Q: What does DFT-r2SCAN give for tetragonal La4PSe3 (space group #139)?
A: The heat of formation is -2.19 eV per atom.

Task: estimate the HSEsol result for a (110) film of SnPd5 (≈9-Å-thick layer, film plane {111} in the underlying cubic frame, outermost Pd exchanged for Ni).
Answer: electronic density of states near the Fermi level (within about 0.2 eV) 0.322 states/eV per atom, spin polarisation of the electronic states near the Fermi level -5.85 % and maximum local spin moment 1.033 Bohr magnetons